Simulation summary

Q: What does r2SCAN with HSE06 band edges give for the point defect P_Hf in ordered Hf0.5Zr0.5O2 [Cmmm, no. 65] (growth conditions chosen to minimise the dopant's formation energy, chemical potentials of 0 eV (P) and -4.33 eV (Hf) referenced to the elements) (remark: the host itself is unstable; the chemical potentials are unsure; not checked against measurements)?
A: The formation energy at the VBM for charge state +1 is -0.20 eV, the formation energy at the VBM for charge state 0 is 3.65 eV, the formation energy at the VBM for charge state -1 is 6.58 eV and the formation energy (EF = Eg/2) is 2.44 eV.

Q: What does HSE give for polar o-HfO2 with 12.5% of the cations replaced by Sc and 3.12% of the O sites left vacant as compensation (fully relaxed, single Hf28Sc4O62 SQS) (remark: not checked against measurements)?
A: The K_VRH is 209 GPa and the GH is 103 GPa.